At the DFT (r2SCAN) level, As<sub>3</sub>Ga<sub>2</sub>In<sub>2</sub>Sb (space group P3m1) shows a softest optical mode frequency at q = 0 (negative if unstable) of 30.72 cm⁻¹.
According to SevenNet-l3i5 (machine-learned potential), CuHg<sub>2</sub>ScSe<sub>4</sub> (space group I-4) (in the unit cell of CuHg<sub>2</sub>AlSe<sub>4</sub>) has a softest optical mode frequency at q = 0 (negative if unstable) of 17.98 cm⁻¹.
At the MACE-MPA-0 (machine-learned potential) level, GaHfNi (space group I4mm) shows a softest optical mode frequency at q = 0 (negative if unstable) of 115.0 cm⁻¹.
At the hybrid DFT (HSE06) level, Pb2Zn2SeSTe2 (space group Pm, #6) (using the Pb2Sn2SeSTe2 cell parameters) (remark: doubtful: a control may not isolate what it is meant to, or may not be quite as described) shows a softest optical mode frequency at q = 0 (negative if unstable) of 29.69 cm⁻¹.